Relaxed structures from a DFT study of these cases:
- Fe on Ga's site with added H near the interface of Al2O3 on GaN(0001)
- Fe on Ga's site near the interface of Al2O3 on GaN(0001)

They can include metastable forms and reference structures, such as a clean host or a free molecule. Learned potentials proposed many of the starting structures, and made any amorphous part.

A periodic cell (Al52FeGa74H4N75O79, charge +1, net moment 4 μB), relaxed in HSE06:
285
Lattice="11.4785 0 0 -0.4415 11.47 0 -0.3313 -0.3754 23.6772" pbc="T T T"
N 7.855 5.503 0.047
N 0.79 10.093 0.043
N 8.736 2.462 0.118
N 2.521 4.011 0.079
N 10.95 4.791 0.128
N 6.534 0.176 0.24
N 0.332 1.694 0.198
N 4.741 6.272 0.175
N 6.956 8.56 0.157
N 3.899 9.369 0.19
N 1.679 7.068 0.26
N 10.039 7.837 0.295
N 9.151 10.894 0.284
Ga 5.155 1.49 0.671
Ga 2.155 2.201 0.697
Ga 7.349 3.744 0.671
Ga 4.306 4.475 0.749
Ga 2.541 10.633 0.737
Ga 8.295 0.736 0.848
Ga 10.471 3.015 0.769
Ga 1.22 5.248 0.799
Ga 9.571 6.008 0.8
Ga 6.55 6.755 0.77
Ga 3.475 7.58 0.82
Ga 0.336 8.361 0.83
Ga 5.662 9.833 0.826
Ga 10.961 11.343 0.793
Ga 8.678 9.088 0.88
N 5.181 1.449 2.668
N 2.11 2.211 2.674
N 10.498 2.98 2.724
N 7.392 3.735 2.678
N 4.302 4.498 2.717
N 1.223 5.271 2.748
N 6.524 6.793 2.736
N 2.537 10.631 2.71
N 10.948 11.382 2.742
N 8.283 0.698 2.78
N 9.607 6.02 2.756
N 3.43 7.572 2.764
N 0.347 8.335 2.771
N 8.716 9.095 2.808
N 5.64 9.861 2.769
Ga 3.429 0.946 3.335
Ga 0.351 1.707 3.346
Ga 5.636 3.223 3.327
Ga 6.503 0.192 3.362
Ga 8.722 2.491 3.364
Ga 2.545 3.985 3.356
Ga 10.937 4.756 3.383
Ga 7.834 5.504 3.356
Ga 4.757 6.28 3.355
Ga 1.666 7.051 3.391
Ga 10.05 7.807 3.382
Ga 6.949 8.573 3.4
Ga 3.862 9.365 3.369
Ga 0.792 10.117 3.383
Ga 9.172 10.888 3.385
N 6.515 0.186 5.319
N 3.42 0.944 5.306
N 0.348 1.7 5.314
N 8.738 2.473 5.327
N 5.639 3.23 5.295
N 2.535 3.993 5.322
N 10.938 4.752 5.343
N 7.843 5.521 5.314
N 4.75 6.299 5.315
N 10.055 7.81 5.342
N 6.956 8.592 5.349
N 3.854 9.367 5.335
N 0.78 10.109 5.337
N 9.18 10.881 5.343
N 1.653 7.053 5.352
Ga 11.386 -0.077 5.94
Ga 8.287 0.685 5.95
Ga 5.186 1.455 5.941
Ga 7.403 3.741 5.945
Ga 4.312 4.506 5.921
Ga 6.524 6.797 5.946
Ga 2.104 2.213 5.966
Ga 10.506 2.965 5.969
Ga 1.218 5.266 5.984
Ga 9.604 6.023 5.96
Ga 3.425 7.572 5.951
Ga 0.33 8.33 5.971
Ga 8.735 9.09 5.963
Ga 5.627 9.876 5.953
Ga 2.533 10.643 5.953
N -0.037 -0.12 7.919
N 8.311 0.66 7.91
N 5.183 1.452 7.893
N 2.103 2.212 7.933
N 10.528 2.935 7.937
N 7.419 3.734 7.899
N 4.312 4.517 7.869
N 9.605 6.011 7.915
N 6.536 6.813 7.894
N 3.413 7.583 7.905
N 8.755 9.081 7.918
N 5.614 9.888 7.905
N 2.496 10.656 7.939
N 1.21 5.274 7.961
N 0.322 8.343 7.956
Ga 8.742 2.45 8.539
Ga 5.638 3.241 8.501
Ga 2.575 3.994 8.545
Ga 4.766 6.302 8.491
Ga 6.964 8.611 8.515
Ga 6.516 0.203 8.555
Ga 3.437 0.965 8.596
Ga 0.374 1.683 8.635
Ga 10.904 4.744 8.583
Ga 7.837 5.523 8.558
Ga 1.677 7.059 8.593
Ga 10.039 7.771 8.596
Ga 3.859 9.356 8.556
Fe 0.785 10.093 8.616
Ga 9.186 10.851 8.575
N 5.635 3.257 10.424
N 4.784 6.321 10.411
N 6.993 8.669 10.443
N 6.498 0.249 10.498
N 3.408 0.929 10.54
N 8.748 2.451 10.471
N 2.604 3.977 10.503
N 7.815 5.531 10.518
N 10.071 7.744 10.541
N 3.86 9.375 10.481
N 0.839 9.983 10.546
N 9.237 10.874 10.51
N 0.357 1.627 10.62
N 10.878 4.738 10.553
N 1.702 7.024 10.563
Ga 7.395 3.716 11.05
Ga 1.225 5.209 11.013
Ga 10.477 2.925 11.149
Ga 4.383 4.557 11.076
Ga 6.515 6.87 11.074
Ga 3.496 7.585 11.094
Ga 8.776 9.102 11.098
Ga 5.643 9.925 11.069
Ga 8.292 0.671 11.165
Ga 5.162 1.526 11.168
Ga 2.135 2.218 11.214
Ga 2.565 10.619 11.219
Ga 9.532 6.011 11.284
Ga 0.337 8.209 11.271
Ga -0.507 11.274 11.295
H 8.356 0.597 12.701
O 1.095 5.029 12.839
O 6.597 7.399 12.829
O 4.801 1.937 12.932
O 7.317 3.361 12.866
O 4.771 4.777 12.919
O 3.895 7.513 12.886
O 9.089 8.959 12.918
O 5.331 10.004 12.876
O 1.839 2.459 13.042
O 10.395 3.003 13.076
O 9.04 6.135 13.136
O -0.219 10.692 13.061
O 2.563 10.832 13.09
O 0.234 7.842 13.163
Al 5.602 3.301 13.749
Al 8.152 7.675 13.67
Al 0.506 3.591 13.797
Al 5.307 8.392 13.812
Al 8.718 2.907 13.891
Al 4.044 6.077 13.916
Al 4.168 10.9 13.95
Al 0.845 6.371 13.953
Al 10.577 9.193 14.08
Al 1.139 11.132 14.314
Al 2.839 2.394 14.531
O 8.655 1.33 14.739
O -0.283 5.224 14.83
O 2.444 6.194 14.753
O 6.976 8.629 14.847
Al 9.343 5.741 14.924
O 5.536 0.481 15.01
O 4.125 3.577 14.998
O 4.264 9.428 14.977
O 5.096 6.873 15.054
O 9.648 7.631 15.098
O 3.049 0.734 15.208
O 0.417 0.776 15.166
O 6.664 2.981 15.218
O 8.972 4.026 15.179
O 0.702 9.615 15.225
O 9.449 10.255 15.2
Al 10.144 0.51 15.369
O 1.359 3.134 15.353
Al 7.029 1.176 15.588
O 7.532 5.952 15.66
Al 7.973 9.646 15.933
Al 6.509 7.333 16.126
Al 7.462 4.229 16.289
Al 4.509 0.843 16.504
Al 2.434 6.498 16.501
O 7.269 11.1 16.548
Al 0.627 1.982 16.638
Al -0.149 5.084 16.638
Al 4.341 3.957 16.728
Al 4.077 9.165 16.666
O 10.33 1.471 16.825
O 2.597 8.222 16.834
O 0.748 6.536 16.855
Al 0.97 9.07 16.883
O 9.736 5.83 16.953
Al 9.614 7.612 17.03
O 7.97 8.283 17.075
O 6.157 1.438 17.2
O 3.816 2.362 17.286
O 5.919 4.519 17.366
O 3.222 5.212 17.408
O 5.331 8.058 17.352
O 10.758 8.907 17.434
O 0.017 3.575 17.508
O 3.982 10.759 17.463
O 8.507 3.828 17.769
Al 9.554 2.462 18.026
Al 7.151 0.362 18.071
O 1.507 1.396 18.117
O 1.542 9.846 18.466
O 8.499 1.183 18.748
Al 9.058 5.361 18.699
Al 3.295 2.323 18.974
O 9.69 7.215 18.993
Al 5.066 7.685 19.067
Al 10.275 9.323 19.114
Al 1.532 -0.024 19.2
Al 5.886 4.643 19.195
O 5.908 10.798 19.249
O -0.634 11.034 19.309
Al 0.308 3.478 19.384
O 2.134 3.68 19.361
O 10.704 4.966 19.448
Al 2.924 5.325 19.377
O 4.642 6.017 19.414
O 1.662 6.647 19.448
O 3.738 8.819 19.425
O 8.683 10.125 19.375
Al 4.09 10.656 19.363
O 10.558 2.208 19.495
O 3.388 0.604 19.601
Al 9.86 0.512 19.686
O 4.803 3.28 19.673
O 7.529 5.205 19.707
Al 1.933 8.45 19.651
Al -0.208 6.672 19.819
O 6.486 8.106 19.947
Al 7.111 9.694 19.876
O 0.101 8.506 20.081
O 1.577 -0.283 21.135
O 0.53 3.633 21.312
O 3.041 5.144 21.304
O 3.97 10.625 21.326
O 9.315 0.639 21.416
O 6.727 2.104 21.356
O 5.798 4.781 21.539
O 2.029 8.651 21.471
O 3.401 2.289 21.552
Al 5.232 2.952 21.555
O 8.957 3.864 21.591
O 10.77 6.322 21.558
O 7.238 9.761 21.644
Al 3.158 0.459 21.673
Al 7.595 5.134 21.65
O 8.011 6.924 21.732
O 4.821 7.646 21.75
O 10.026 9.267 21.753
Al 0.47 9.596 21.766
Al 8.339 2.142 21.907
Al 2.231 3.649 21.86
Al 10.601 4.525 21.919
Al 6.623 8.073 21.892
Al 4.472 5.901 21.989
Al 3.654 9.007 22.007
Al 9.62 7.53 22.144
Al 8.761 10.482 22.139
H 6.238 -0.232 22.898
H -0.022 1.299 22.857
H 1.346 6.72 22.919
N 3.088 0.518 23.654
N 5.254 2.871 23.66

A periodic cell (Al52FeGa74H4N75O79, net moment 5 μB), relaxed in HSE06:
285
Lattice="11.4785 0 0 -0.4415 11.47 0 -0.3313 -0.3754 23.6772" pbc="T T T"
N 7.861 5.501 0.043
N 0.793 10.091 0.038
N 8.74 2.46 0.116
N 2.525 4.008 0.078
N 10.954 4.788 0.125
N 6.538 0.176 0.236
N 0.335 1.691 0.197
N 4.747 6.27 0.171
N 6.961 8.558 0.152
N 3.903 9.368 0.187
N 1.683 7.066 0.257
N 10.044 7.835 0.291
N 9.155 10.892 0.281
Ga 5.159 1.487 0.674
Ga 2.158 2.198 0.702
Ga 7.354 3.742 0.674
Ga 2.544 10.631 0.742
Ga 10.475 3.013 0.773
Ga 4.31 4.473 0.751
Ga 1.224 5.246 0.802
Ga 9.576 6.007 0.802
Ga 6.555 6.754 0.772
Ga 3.48 7.577 0.819
Ga 0.341 8.36 0.834
Ga 5.667 9.832 0.827
Ga 10.965 11.341 0.799
Ga 8.3 0.734 0.852
Ga 8.684 9.087 0.882
N 5.185 1.447 2.664
N 2.112 2.207 2.673
N 10.502 2.978 2.723
N 7.395 3.733 2.675
N 4.306 4.495 2.713
N 1.228 5.267 2.744
N 6.53 6.791 2.732
N 2.54 10.627 2.707
N 10.953 11.379 2.74
N 8.288 0.696 2.778
N 9.612 6.019 2.752
N 3.437 7.567 2.756
N 0.353 8.335 2.769
N 8.723 9.095 2.805
N 5.648 9.859 2.763
Ga 3.432 0.941 3.341
Ga 5.639 3.22 3.332
Ga 6.507 0.19 3.367
Ga 0.354 1.703 3.358
Ga 8.726 2.489 3.37
Ga 2.548 3.981 3.361
Ga 10.942 4.754 3.387
Ga 7.84 5.503 3.359
Ga 4.763 6.277 3.358
Ga 1.673 7.048 3.393
Ga 10.057 7.807 3.389
Ga 6.956 8.572 3.405
Ga 3.869 9.361 3.371
Ga 0.796 10.117 3.402
Ga 9.178 10.887 3.397
N 6.517 0.184 5.317
N 3.424 0.941 5.3
N 0.348 1.698 5.315
N 8.74 2.473 5.327
N 5.643 3.227 5.293
N 2.54 3.986 5.32
N 10.943 4.752 5.341
N 7.849 5.519 5.312
N 4.759 6.292 5.312
N 1.665 7.044 5.341
N 10.061 7.81 5.338
N 6.967 8.59 5.347
N 3.867 9.358 5.322
N 0.784 10.109 5.346
N 9.183 10.883 5.344
Ga 5.186 1.45 5.948
Ga 4.315 4.502 5.926
Ga 6.531 6.797 5.95
Ga 11.388 -0.078 5.987
Ga 8.288 0.684 5.961
Ga 2.104 2.203 5.973
Ga 10.509 2.966 5.978
Ga 7.406 3.74 5.95
Ga 1.225 5.263 5.988
Ga 9.611 6.026 5.965
Ga 3.432 7.569 5.952
Ga 0.344 8.321 5.983
Ga 8.746 9.094 5.973
Ga 5.634 9.872 5.958
Ga 2.548 10.633 5.969
N -0.086 -0.08 7.939
N 8.29 0.673 7.913
N 5.176 1.456 7.894
N 2.097 2.202 7.934
N 10.518 2.958 7.939
N 7.413 3.743 7.899
N 4.313 4.513 7.87
N 9.605 6.021 7.916
N 6.541 6.815 7.894
N 3.427 7.575 7.901
N 0.345 8.3 7.935
N 8.766 9.093 7.923
N 5.635 9.882 7.905
N 2.548 10.636 7.915
N 1.218 5.258 7.96
Ga 8.737 2.456 8.536
Ga 5.635 3.238 8.502
Ga 2.572 3.979 8.542
Ga 4.769 6.301 8.488
Ga 6.979 8.617 8.512
Ga 3.867 9.364 8.538
Ga 6.51 0.205 8.551
Ga 3.425 0.937 8.582
Ga 0.348 1.677 8.628
Ga 10.905 4.752 8.577
Ga 7.842 5.529 8.555
Ga 1.679 7.054 8.575
Ga 10.063 7.787 8.584
Fe 0.79 10.088 8.612
Ga 9.191 10.883 8.575
N 5.631 3.259 10.427
N 4.784 6.321 10.411
N 6.991 8.67 10.444
N 6.488 0.251 10.499
N 3.399 0.929 10.538
N 8.741 2.46 10.472
N 2.6 3.978 10.504
N 7.814 5.535 10.517
N 10.071 7.754 10.538
N 3.855 9.378 10.478
N 9.22 10.889 10.523
N 0.346 1.639 10.626
N 10.876 4.747 10.552
N 1.7 7.029 10.559
N 0.808 10.013 10.591
Ga 7.391 3.721 11.047
Ga 1.224 5.217 11.004
Ga 10.474 2.933 11.14
Ga 4.377 4.558 11.07
Ga 6.514 6.874 11.066
Ga 3.493 7.589 11.082
Ga 8.776 9.112 11.088
Ga 5.634 9.925 11.057
Ga 8.282 0.677 11.163
Ga 5.149 1.525 11.162
Ga 2.123 2.217 11.204
Ga 2.544 10.616 11.211
Ga 9.534 6.023 11.27
Ga 0.34 8.233 11.256
Ga -0.508 11.272 11.297
H 8.323 0.642 12.703
O 1.092 5.034 12.835
O 6.592 7.394 12.829
O 4.803 1.936 12.934
O 7.314 3.375 12.871
O 4.759 4.776 12.919
O 3.89 7.511 12.882
O 9.083 8.967 12.918
O 5.335 9.997 12.873
O 1.837 2.464 13.045
O 10.391 3.009 13.078
O 9.036 6.14 13.132
O -0.245 10.717 13.097
O 2.561 10.843 13.099
O 0.228 7.855 13.167
Al 5.599 3.305 13.742
Al 8.149 7.679 13.66
Al 0.505 3.593 13.787
Al 5.302 8.385 13.802
Al 8.719 2.907 13.883
Al 4.033 6.077 13.912
Al 0.836 6.38 13.941
Al 4.172 10.891 13.936
Al 10.575 9.21 14.067
Al 1.132 11.143 14.311
Al 2.831 2.405 14.534
O 8.652 1.335 14.748
O -0.292 5.238 14.827
O 2.432 6.202 14.755
O 6.972 8.624 14.848
Al 9.335 5.742 14.912
O 5.527 0.474 15.009
O 4.118 3.584 15.003
O 4.26 9.422 14.972
O 5.088 6.867 15.053
O 9.64 7.628 15.103
O 0.416 0.788 15.178
O 3.035 0.755 15.228
O 6.653 2.98 15.221
O 8.969 4.026 15.177
O 0.709 9.63 15.235
O 9.446 10.252 15.213
Al 10.144 0.508 15.365
O 1.346 3.15 15.357
Al 7.019 1.175 15.583
O 7.526 5.946 15.664
Al 7.968 9.641 15.933
Al 6.503 7.328 16.12
Al 7.461 4.225 16.287
Al 4.496 0.843 16.498
Al 2.423 6.492 16.503
O 7.256 11.094 16.545
Al 0.622 1.978 16.637
Al -0.16 5.069 16.629
Al 4.344 3.957 16.73
Al 4.071 9.159 16.66
O 10.325 1.453 16.834
O 2.586 8.219 16.839
O 0.748 6.501 16.887
Al 0.973 9.093 16.888
O 9.73 5.828 16.96
Al 9.614 7.611 17.021
O 7.968 8.281 17.079
O 6.148 1.434 17.198
O 3.815 2.366 17.294
O 5.326 8.056 17.348
O 5.92 4.516 17.372
O 3.229 5.215 17.412
O 10.764 8.899 17.438
O -0.007 3.562 17.509
O 3.975 10.754 17.458
O 8.505 3.823 17.77
Al 9.557 2.46 18.025
Al 7.146 0.361 18.066
O 1.497 1.399 18.125
O 1.547 9.854 18.473
O 8.493 1.182 18.748
Al 9.06 5.359 18.697
Al 3.302 2.327 18.983
O 9.693 7.218 19
Al 5.066 7.684 19.064
Al 10.27 9.31 19.117
Al 1.527 -0.019 19.206
Al 5.89 4.642 19.199
O 5.904 10.796 19.245
O -0.636 11.025 19.313
Al 0.307 3.471 19.383
O 2.133 3.682 19.355
Al 2.926 5.325 19.375
O 4.646 6.016 19.418
O 3.739 8.817 19.422
O 8.68 10.122 19.367
Al 4.085 10.655 19.355
O 10.554 2.203 19.501
O 10.704 4.962 19.45
O 1.668 6.647 19.458
O 3.388 0.605 19.599
Al 9.855 0.506 19.681
O 4.806 3.28 19.678
O 7.533 5.204 19.707
Al 1.935 8.45 19.651
Al -0.203 6.668 19.815
O 6.487 8.105 19.943
Al 7.108 9.693 19.872
O 0.107 8.503 20.081
O 1.577 -0.28 21.136
O 0.534 3.629 21.311
O 3.046 5.139 21.303
O 3.971 10.624 21.321
O 9.313 0.634 21.413
O 6.731 2.104 21.353
O 3.401 2.287 21.548
O 5.803 4.781 21.536
O 2.033 8.655 21.47
Al 5.237 2.951 21.561
O 8.96 3.861 21.589
O 10.775 6.32 21.556
O 7.238 9.76 21.639
Al 3.16 0.458 21.675
Al 7.6 5.133 21.653
O 8.015 6.924 21.728
O 4.824 7.646 21.747
O 10.025 9.264 21.745
Al 0.472 9.596 21.767
Al 8.343 2.14 21.907
Al 2.233 3.647 21.863
Al 10.605 4.522 21.918
Al 6.626 8.072 21.892
Al 4.475 5.9 21.986
Al 3.658 9.008 22.008
Al 9.624 7.528 22.143
Al 8.762 10.479 22.139
H 6.243 -0.231 22.895
H -0.019 1.296 22.855
H 1.347 6.718 22.916
N 3.091 0.515 23.652
N 5.257 2.87 23.655

A periodic cell (Al52FeGa74H4N75O79, charge -1, net moment 4 μB), relaxed in HSE06:
285
Lattice="11.4785 0 0 -0.4415 11.47 0 -0.3313 -0.3754 23.6772" pbc="T T T"
N 7.863 5.502 0.038
N 0.793 10.092 0.03
N 8.742 2.461 0.11
N 2.526 4.01 0.073
N 10.956 4.789 0.118
N 6.963 8.558 0.146
N 6.54 0.177 0.227
N 0.336 1.692 0.188
N 4.749 6.27 0.165
N 1.684 7.067 0.249
N 3.906 9.369 0.182
N 10.046 7.836 0.284
N 9.155 10.892 0.275
Ga 5.161 1.488 0.673
Ga 2.158 2.2 0.7
Ga 7.356 3.743 0.675
Ga 2.544 10.631 0.742
Ga 8.301 0.735 0.85
Ga 10.476 3.014 0.771
Ga 4.311 4.475 0.751
Ga 1.225 5.248 0.801
Ga 9.579 6.008 0.801
Ga 6.556 6.755 0.772
Ga 3.481 7.578 0.817
Ga 0.343 8.362 0.833
Ga 5.67 9.833 0.825
Ga 10.966 11.342 0.797
Ga 8.686 9.086 0.881
N 5.188 1.45 2.655
N 2.115 2.211 2.662
N 10.502 2.981 2.715
N 7.397 3.735 2.669
N 4.308 4.497 2.708
N 1.229 5.269 2.737
N 9.614 6.021 2.746
N 6.532 6.793 2.727
N 3.439 7.567 2.747
N 2.541 10.629 2.699
N 10.955 11.381 2.732
N 8.288 0.699 2.771
N 0.355 8.337 2.761
N 8.724 9.095 2.797
N 5.652 9.861 2.755
Ga 3.433 0.944 3.339
Ga 5.641 3.222 3.334
Ga 6.508 0.191 3.369
Ga 0.356 1.705 3.356
Ga 8.729 2.49 3.372
Ga 2.549 3.982 3.363
Ga 10.944 4.757 3.39
Ga 7.843 5.506 3.361
Ga 4.763 6.28 3.36
Ga 1.674 7.05 3.396
Ga 10.06 7.81 3.392
Ga 6.959 8.575 3.407
Ga 3.871 9.362 3.369
Ga 0.797 10.118 3.41
Ga 9.18 10.889 3.396
N 6.517 0.187 5.312
N 3.428 0.95 5.283
N 0.352 1.708 5.3
N 8.742 2.475 5.322
N 5.646 3.23 5.288
N 2.543 3.989 5.315
N 10.945 4.758 5.337
N 7.85 5.521 5.308
N 4.762 6.294 5.309
N 1.669 7.044 5.332
N 10.062 7.812 5.33
N 6.969 8.591 5.343
N 3.873 9.355 5.307
N 0.786 10.111 5.341
N 9.179 10.884 5.33
Ga 4.316 4.504 5.928
Ga 11.387 -0.071 5.995
Ga 8.29 0.683 5.964
Ga 5.184 1.452 5.952
Ga 2.106 2.203 5.974
Ga 10.514 2.969 5.981
Ga 7.409 3.742 5.952
Ga 1.229 5.268 5.994
Ga 9.614 6.033 5.971
Ga 6.532 6.8 5.952
Ga 3.431 7.574 5.954
Ga 0.347 8.323 6.01
Ga 8.752 9.098 5.976
Ga 5.633 9.872 5.962
Ga 2.554 10.638 5.978
N 11.353 -0.022 7.904
N 8.282 0.677 7.911
N 5.185 1.471 7.893
N 2.102 2.204 7.931
N 10.515 2.976 7.936
N 7.413 3.745 7.897
N 4.316 4.518 7.871
N 9.594 6.017 7.916
N 6.542 6.817 7.894
N 3.429 7.577 7.9
N 0.33 8.231 7.923
N 8.77 9.096 7.922
N 5.646 9.879 7.904
N 2.611 10.667 7.88
N 1.227 5.245 7.96
Ga 6.507 0.206 8.545
Ga 8.741 2.457 8.528
Ga 5.639 3.242 8.502
Ga 2.574 3.973 8.542
Ga 4.767 6.309 8.486
Ga 6.988 8.622 8.51
Ga 3.853 9.383 8.529
Ga 3.428 0.925 8.576
Ga 0.345 1.672 8.616
Ga 10.906 4.761 8.572
Ga 7.841 5.529 8.554
Ga 1.67 7.058 8.57
Ga 10.079 7.788 8.578
Fe 0.789 10.097 8.627
Ga 9.213 10.894 8.564
N 5.632 3.259 10.43
N 4.785 6.321 10.412
N 6.996 8.667 10.445
N 6.489 0.25 10.498
N 3.399 0.924 10.543
N 8.74 2.462 10.469
N 2.602 3.973 10.509
N 7.812 5.532 10.518
N 10.07 7.748 10.543
N 3.858 9.378 10.479
N 9.22 10.891 10.522
N 0.346 1.638 10.627
N 10.876 4.745 10.552
N 1.701 7.02 10.566
N 0.805 9.996 10.687
Ga 7.392 3.719 11.046
Ga 1.225 5.214 11.001
Ga 5.633 9.922 11.046
Ga 10.477 2.927 11.129
Ga 4.376 4.558 11.066
Ga 6.516 6.875 11.061
Ga 3.488 7.591 11.074
Ga 8.785 9.112 11.079
Ga 8.286 0.674 11.154
Ga 5.146 1.521 11.158
Ga 2.122 2.208 11.201
Ga 2.526 10.605 11.214
Ga 9.535 6.022 11.261
Ga 0.345 8.237 11.262
Ga -0.498 11.257 11.298
H 8.318 0.666 12.697
O 1.087 5.032 12.839
O 6.595 7.386 12.831
O 4.817 1.936 12.936
O 7.317 3.383 12.876
O 4.754 4.772 12.922
O 3.891 7.506 12.882
O 9.082 8.974 12.922
O 5.35 9.985 12.872
O 1.837 2.465 13.054
O 10.389 3.006 13.079
O 9.032 6.138 13.133
O -0.273 10.752 13.141
O 2.572 10.862 13.124
O 0.217 7.857 13.191
Al 5.601 3.308 13.736
Al 8.154 7.681 13.653
Al 0.502 3.59 13.78
Al 5.306 8.372 13.794
Al 8.723 2.901 13.878
Al 4.025 6.073 13.912
Al 0.827 6.379 13.94
Al 4.188 10.873 13.926
Al 10.577 9.227 14.058
Al 1.132 11.157 14.316
Al 2.82 2.419 14.548
O 8.647 1.332 14.756
O -0.305 5.244 14.829
O 2.424 6.203 14.759
Al 9.327 5.738 14.906
O 6.972 8.614 14.852
O 5.514 0.466 15.012
O 4.112 3.593 15.011
O 4.266 9.409 14.971
O 5.086 6.854 15.056
O 9.627 7.619 15.111
O 0.417 0.8 15.195
O 6.642 2.976 15.227
O 8.965 4.018 15.18
O 0.719 9.648 15.25
O 9.445 10.245 15.231
O 3.015 0.786 15.267
Al 10.145 0.503 15.362
O 1.331 3.168 15.367
Al 7.009 1.171 15.58
O 7.523 5.936 15.675
Al 7.963 9.634 15.937
Al 6.5 7.319 16.117
Al 7.459 4.216 16.29
Al 4.48 0.845 16.497
Al 2.416 6.486 16.507
O 7.241 11.084 16.544
Al 0.615 1.973 16.641
Al -0.168 5.053 16.624
Al 4.346 3.958 16.735
Al 4.067 9.153 16.655
O 10.317 1.436 16.843
O 2.578 8.214 16.847
O 0.751 6.468 16.914
Al 0.976 9.111 16.894
O 9.728 5.822 16.974
Al 9.613 7.606 17.014
O 7.966 8.277 17.088
O 6.139 1.43 17.198
O 3.816 2.372 17.31
O 5.322 8.05 17.348
O 5.921 4.513 17.382
O 3.236 5.219 17.419
O 10.772 8.886 17.442
O -0.031 3.549 17.516
O 3.968 10.748 17.455
O 8.501 3.816 17.776
Al 9.557 2.456 18.025
Al 7.141 0.357 18.062
O 1.485 1.404 18.139
O 1.551 9.86 18.48
O 8.486 1.177 18.748
Al 9.062 5.354 18.698
Al 3.308 2.332 18.997
O 9.696 7.222 19.011
Al 5.066 7.682 19.063
Al 10.265 9.295 19.12
Al 1.521 -0.017 19.212
Al 5.892 4.643 19.206
O 5.9 10.793 19.243
Al 4.08 10.653 19.349
O -0.64 11.015 19.317
Al 0.304 3.461 19.384
O 2.131 3.684 19.355
Al 2.927 5.325 19.373
O 4.647 6.016 19.424
O 3.739 8.814 19.421
O 8.676 10.117 19.359
O 10.547 2.196 19.508
O 10.704 4.956 19.459
O 1.673 6.647 19.467
O 3.389 0.605 19.598
Al 9.85 0.497 19.675
O 4.809 3.282 19.688
O 7.537 5.205 19.709
Al 1.936 8.45 19.652
Al -0.199 6.664 19.813
O 6.487 8.101 19.94
Al 7.105 9.691 19.866
O 0.112 8.501 20.083
O 1.576 -0.277 21.136
O 6.732 2.104 21.349
O 0.534 3.622 21.309
O 3.047 5.137 21.301
O 3.971 10.624 21.316
O 9.309 0.629 21.408
O 3.398 2.286 21.54
O 5.806 4.783 21.534
O 2.036 8.658 21.468
Al 5.241 2.952 21.568
O 8.962 3.86 21.585
O 10.78 6.32 21.555
O 7.237 9.759 21.633
Al 3.161 0.457 21.675
Al 7.603 5.134 21.658
O 8.018 6.925 21.724
O 4.824 7.647 21.742
O 10.022 9.264 21.735
Al 0.473 9.596 21.765
Al 8.345 2.139 21.904
Al 2.233 3.647 21.863
Al 10.607 4.522 21.913
Al 6.628 8.071 21.89
Al 4.477 5.901 21.983
Al 3.66 9.009 22.008
Al 9.627 7.527 22.139
Al 8.76 10.477 22.137
H -0.018 1.297 22.847
H 6.245 -0.23 22.886
H 1.348 6.718 22.909
N 3.093 0.516 23.645
N 5.258 2.871 23.647
